Simulation summary

r2SCAN run on AgRhSr₆ (space group P-31c) finished: resistivity times mean free path along worst axis = 58.3 ×10⁻¹⁶ Ω m²
r2SCAN run on PdCa₂Ba (space group Cmcm) finished: quadrupole coupling size (Ca) = 0.870 MHz, highest NQR line (Ca) = 0.181 MHz, field gradient Vzz (Pd) = -5.95 ×10²¹ V/m², field gradient's asymmetry (Pd) = 0.99, quadrupole coupling size (Pd) = 95.0 MHz, highest NQR line (Pd) = 25.2 MHz